Calculated properties

Task: estimate the r2SCAN+rVV10 result for the reaction Zn-O + NH3 → Zn-NH2 + H-O of one molecule with one Zn-O bond in Zn2SiO4 glass (at one 1.94 Å bond picked as typical, with the attacked Zn bonded to 4 O, and the leaving O to 1 Si and 2 Zn at angles of 106° and 113° to the bond, before the molecule comes) (remark: a learned potential made the glass).
Answer: Bader charge on Zn at the site of attack 1.34 e and leaving O Bader charge -1.47 e

Q: What does r2SCAN+rVV10 give for the etch step (*Ge)3GeH + NF2(g) → (*Ge)3Ge• + NHF2(g) (NF2• taking H) on (111)-oriented germanium in which every top surface atom carries one H atom (A_cell = 1.25 nm²)?
A: The Δμz per cell (TS − initial surface, z pointing out of the surface) is -0.16 e Å, the Hirshfeld charge of the reacting Ge in the TS is 0.03 e, the Hirshfeld charge of the reacting H in the TS is -0.03 e, the Hirshfeld charge of the reacting N in the TS is 0.10 e and the dipole moment change Δμz per cell (z pointing out of the surface, after minus before the step, any volatile product removed) is -0.03 e Å.

Q: What does binary-encounter-Bethe (BEB) theory on G0W0 levels//ωB97X-D3(BJ) give for gaseous SiH(OSiH3) (name: hydrido(siloxo)silicon) (remark: not checked against measurements)?
A: The ionization rate constant Kiz for Maxwellian electrons at Te = 2 eV is 3.6e-16 m³/s, the ionization rate constant Kiz for Maxwellian electrons at Te = 3 eV is 2.6e-15 m³/s, the ionization rate constant Kiz for Maxwellian electrons at Te = 5 eV is 1.5e-14 m³/s and the ionization rate constant Kiz for Maxwellian electrons at Te = 10 eV is 7.4e-14 m³/s.

Q: What does HSE06 on r2SCAN geometries give for an O atom (bonded to 2 In and 2 Zn; 3.23 Å from the defect) at interstitial H (charge -1; as a hydroxyl; nearest metals Zn at 2.0 Å, Zn at 2.3 Å, Zn at 2.5 Å, Zn at 2.5 Å and Zn at 2.8 Å) in amorphous indium-zinc oxide (1:5 In:Zn) (remark: such values missed their lab check; a learned potential made the glass; it may ionize in a larger cell; metals trap two of the electrons, and in HSE06 such forms are almost never as stable as charge +1)?
A: The ¹⁷O NMR quadrupolar coupling parameter C_Q is 2.57 MHz.

Q: What does r2SCAN ΔSCF on r2SCAN+rVV10 geometries give for a C atom (bonded to 3 H and Si; one of 3 alike) of intact adsorbed SiHMe3 on pristine monoclinic HfO2(001) (θ = 0.95 nm⁻²) (remark: not checked against measurements; the surface is metastable, as it has a lower form; at best metastable, as a reacted form is lower)?
A: The core-level C 1s binding-energy shift (relative to C bonded to 3 H and Si in gaseous SiHMe3) is 0.00 eV, the initial-state part of the C 1s shift (relative to C bonded to 3 H and Si in gaseous SiHMe3) is 0.99 eV and the final-state (screening) part of the C 1s shift (relative to C bonded to 3 H and Si in gaseous SiHMe3) is -0.99 eV.

Task: estimate the PBEsol on rescaled r2SCAN geometries result for a free-standing 0.44 nm diameter [10-10] nanowire of Pt2Al3 intermetallic [P-3m1] (Al4Pt3 per period, 7 atoms in total) (remark: not checked against measurements; partly reconstructed from the ideal cut).
Answer: E − E_bulk per atom (0 K, μ of excess atoms set to that of metallic Pt) 1.557 eV/atom and 0 K surface excess energy per nominal area with a metallic Pt reservoir for off-stoichiometric atoms 1.73 J/m^2

Q: What does DD-PBE0 on HSE06 geometries give for the Ca_Al–N_O pair in alpha-Al2O3 (charge +1, spin 1/2, about C1 symmetry, nucleus: Ca with 5 O at 2.09 to 2.50 Å and 1 N at 2.40 Å, part of the defect, 2.4 Å from the atom with the most spin) (remark: this charge is never the stable one)?
A: The quadrupole coupling constant e²qQ/h of ⁴³Ca is -6.01 MHz and the spin density integrated over the atom's Voronoi cell is -0.001 electrons.

Q: What does HSE06 give for the Sc_Mg–V_O pair in B1 MgO (ground-state configuration in each charge state) (remark: the pair may not be bound; not checked against measurements)?
A: The relaxation volume in charge state +2 with the Fermi level at the valence band maximum is 8.4 Å3 and the ΔV_rel (q = +2, EF = EC) is 29.1 Å3.

Q: What does HSE06 on r2SCAN geometries give for an O atom (bonded to 2 In and 1 Zn at 1.98 to 2.14 Å) in a-In–Ga–Zn–O with cation ratio In:Ga:Zn = 2:1:2 (undefected host, quenched structure no. 6) (remark: such values missed their lab check; a learned potential made the glass)?
A: The ¹⁷O NMR quadrupolar coupling parameter C_Q is 5.12 MHz.

Task: estimate the rev-vdW-DF2 result for the reaction CNH2* → CNH* + H* on Mo/Si-terminated tetragonal MoSi2(110).
Answer: length of the breaking N-H bond in the transition state 1.57 angstrom, magnitude of the TS imaginary frequency with the slab atoms held fixed 1052 cm⁻¹, q_ads(TS), net Bader charge -1.63 e and ΔE_ZPE‡ for the forward reaction -0.21 eV

Task: estimate the HSE06 ΔSCF result for an added N atom (bonded to 1 Ga at 1.87 Å, 2 Zn at 1.97 to 2.04 Å and 1 Hf at 2.08 Å; 0.9 Å into the amorphous InGaZn4O7 from the interface) at an O vacancy with added N (charge -1; 0.9 Å into the amorphous InGaZn4O7 from the interface) in a stack of amorphous HfO2 on amorphous InGaZn4O7 (remark: atoms' shifts narrowly missed their lab check; one small model of the interface).
Answer: N 1s core-electron binding energy (CEBE) relative to Ev of amorphous InGaZn4O7, after one-point calibration to experiment 393.54 eV

Q: What does PBEsol give for Pca2₁ Hf0.5Zr0.5O2 with 3.12% Sr on cation sites, compensated by vacancies on 1.56% of O sites (on a (001) polar-phase template at +3% epitaxial strain, in its own energetically favored orientation, one Zr16Hf15SrO63 quasirandom configuration) (remark: not checked against measurements)?
A: The relative energy with respect to the ferroelectric Pca2_1 film is -23.9 meV per formula unit.

Q: What does r2SCAN+rVV10 give for Zr-substituted wurtzite Al0.75Sc0.25N (cation-site fraction 6.25%) with compensating cation vacancies (cation-site fraction 2.08%) (uniform switching path through layered-hexagonal, (0001) film, ε_biax = -1%, one quasirandom Al32Sc12Zr3N48 cell) (remark: this method missed its lab check; real films switch at far lower fields)?
A: The intrinsic switching field from the maximum slope of the energy path, forward is 24.3 MV/cm and the backward intrinsic coercive field (maximum-slope estimate from the switching path) is 23.9 MV/cm.

Task: estimate the TASK result for an interstitial H atom close to the interface between SiO2 and Si(001) (model no. 2) (Δz = 0.1 Å into Si from interface 1, 2 Si bonded in the +1 state, 1 Si in the -1 state) (remark: one site in one model; includes a wider rearrangement of the stack; its rebonding leaves an atom further out short of a bond; its depth differs with its charge; the same calculation in HSE06 missed its lab check).
Answer: disproportionation energy U_eff for 2 D^q → D^(q+1) + D^(q−1), q = 0 -0.10 eV

Q: What does DD-PBE0 give for the F_O defect in a-In-Zn-O (In/Zn = 2/1) (at the oxygen site whose three bonds to indium measured 2.09, 2.09 and 2.12 Å before defect formation) (remark: a learned potential made the glass; not checked against measurements; one site in one model)?
A: The Fermi level, counted upwards from the conduction band minimum, at which the ion takes two electrons and parts into a neutral O vacancy and a distant ion (charge +1) is 0.68 eV.

Task: estimate the r2SCAN+rVV10 result for a free-standing (100) slab of tetragonal (P42/nmc) Hf0.5Zr0.5O2 with 8 cation layers (bare slab with cations ordered in alternating Hf and Zr planes, Miller indices for a 3.6 × 3.6 × 5.2 Å cell) (remark: not checked against measurements; it may have no barrier to the lower form; only metastable).
Answer: ⟨dM–O⟩ for surface μ_2-O 2.05 angstrom and ⟨q_Bader⟩ of surface O_2c -1.25 e

Q: What does ωB97M-V/SMD//B3LYP-D4 give for the wet chemical oxidation of the Ge-Si bond in SiGe (cluster model Ge(OH)F2-SiH3) by HO2⁻ in water (microsolvated by 3 additional H2O, c(etchant) = 1 mol/L, oxidation in multiple steps) (remark: this method missed its lab check)?
A: The ΔE_elec of the reactant complex vs. separated reactants is -71.9 kJ mol⁻¹, the ΔE_elec of TS1 (Ge–O formation, 2 H transfers) vs. separated reactants is -38.2 kJ mol⁻¹, the electronic energy of the first intermediate (adduct) relative to the separated reactants is -63.8 kJ mol⁻¹, the electronic energy of the second intermediate relative to the separated reactants (with the bond broken and nothing in its place) is -179.2 kJ/mol, the electronic energy of the third transition state relative to the separated reactants (2 Ge-O bonds form and O-O breaks) is -98.8 kJ/mol and the Eel(product complex) − Eel(separated reactants) is -585.6 kJ mol⁻¹.

Q: What does HSE06 on r2SCAN geometries give for an In atom (bonded to 6 O at 2.07 to 2.26 Å) in a-In–Ga–Zn–O with cation ratio In:Ga:Zn = 3:2:1 (undefected host, quenched structure no. 8) (remark: such values missed their lab check, which had only other elements; a learned potential made the glass)?
A: The ¹¹⁵In quadrupolar coupling constant C_Q is 155 MHz.

Task: estimate the LAK on r2SCAN geometries result for an In atom (neighbours O at 2.05, 2.06, 2.11, 2.14 and 2.60 Å; nearest metal Ga at 3.09 Å; 2.29 Å from the defect) at an O vacancy with one H 2.9 Å away (charge 0; as H on metal; the missing O was bonded to 2 In, 1 Ga and 1 Zn; the metals nearest to the vacant site are Ga at 1.6 Å, In at 2.2 Å, In at 2.3 Å, Zn at 2.4 Å and Ga at 3.2 Å) in a-In–Ga–Zn–O with cation ratio In:Ga:Zn = 3:1:1 (remark: a learned potential made the glass; the structure isn't a minimum in HSE06; it may ionize in a larger cell; this form is never the stable one in HSE06).
Answer: s-projected atomic spin population (PAW sphere) 0.001 electrons, p-projected spin density integrated over the atomic PAW sphere -0.001 electrons and d-orbital spin population in the atom's PAW sphere 0.003 electrons

Task: estimate the rev-vdW-DF2 result for the transition state for S penetration into the Si-terminated IrSi(011) surface (b < a < c, 1.3×10¹⁴ S atoms/cm², between the most stable surface site and the most stable subsurface site ≤ 2.15 Å deep) (remark: a whole plane shifted sideways, so it may depend on the slab's size; the saddle leads to a state with a displaced host atom).
Answer: vibrational wavenumber of S in the frozen host (lower of two modes normal to the path) 315 cm⁻¹ and S local vibrational mode (LVM) frequency, higher of two normal to the migration path, host frozen 350 cm⁻¹

Task: estimate the PBE0-D3(BJ)//ωB97X-D3(BJ) result for the reaction SnCl2(g) + Si2Cl6(g) → Sn(SiCl3)Cl(g) + SiCl4(g) (remark: not checked against measurements).
Answer: enthalpy barrier at 298 K with respect to the free reactants on the singlet potential energy surface 114.4 kJ mol⁻¹

Task: estimate the optB86b-vdW on r2SCAN geometries result for the La_Ru defect in ruthenium silicide RuSi [Pm-3m] (remark: not checked against measurements).
Answer: solution energy of La relative to bulk La and bulk Ru 5.40 eV

Task: estimate the HISS result for Cd on Ga's site next to a vacancy of Ga in wurtzite GaN [P63mc] (net spin 2 μB at charge 0 and 3 μB at charge -1, in a metastable form at charge 0) (remark: the same atoms are lower as another defect; may be a broken-symmetry spin state; the spin is unsure; such values missed their lab check).
Answer: emission bandwidth at 0 K for hole capture by a center of charge -1 0.43 eV

Task: estimate the r2SCAN + T-matrix and Boltzmann transport result for the B_O defect in zinc indium gallium oxide ZnInGaO4 [R3m] (site: O, ordered, coordinated by 3 Ga + 1 Zn, charge +3, B relaxed off the lattice site, akin to an interstitial adjacent to a vacancy, no free-carrier scattering, 1e20 defects/cm³, averaged over directions) (remark: this method missed its lab check on dopants that give free carriers; the defect's scattering is probably a little low; the real, disordered material conducts heat much less well; its structure depends on the supercell's size).
Answer: phonon thermal conductivity at room temperature with defect-induced force-constant changes but no mass difference 13.8 W/mK